Computed values

| crystal | case | method | remark | result |
|---|---|---|---|---|
| amorphous phase of GeS₂ | one Ne atom | r²SCAN+rVV10 | not checked against measurements; a learned potential made the glass; in some cells the top is approximate, as no saddle converged, or a lower site may be missing, or the barrier is only a lower bound for its path | median Ea for diffusion (highest transition state on the easiest route through the glass vs. the most stable site, n = 5 cells) 0.30 eV; zero-point-corrected migration barrier (maximum along the most favorable pathway through the glass, referenced to the deepest site, median of 5 simulation cells) 0.31 eV |
| H-containing amorphous SiBCN (8 at.% H, simulated as Si₂₈B₂₄N₅₄C₈H₁₀) | one NO molecule | rev-vdW-DF2 on r²SCAN+rVV10 geometries | not checked against measurements; the glass is a bond-switching model; the search can miss sites where the gas takes an electron or reacts; for the intact gas, which may also react with the glass; may be too low, as a cell with no path isn't counted; in some cells counted from a lower form of the glass, or what the saddle joins is unconfirmed, or the barrier is only a lower bound for its path, or the top is approximate, as no saddle converged, or a structure isn't fully relaxed, or another electronic state may be lower | median Ea for diffusion (highest transition state on the easiest route through the glass vs. the most stable site, n = 4 cells) 1.26 eV |